Simulation summary

* Cs2TiSe2S in P-1: HSE06 calculated min. direct gap 2.22 eV, calculated energy gap including spin-orbit interaction 2.20 eV